Simulation summary

OH-terminated α-cristobalite SiO₂(101) bearing 4.9 single Si–OH groups per square nanometer, C atom (in C2H6GaO; bonded to 3 H and C) of the adsorbed product of the step O-GaEt2* + H2O → O-GaEt(OH)* + C2H6 (earlier: GaEt3 binds at O-H and loses Et as C2H6), adsorbed at a surface density of 0.61 × 10¹⁴ per cm² / r²SCAN on r²SCAN+rVV10 geometries (remark: the product may have lower forms) / Bader effective charge of carbon in the ground state 0.08 e / Bader charge of C with the core hole (hole charge included) -1.08 e / adsorbate Bader electron gain in the core-hole state (overstates charge transfer) 0.09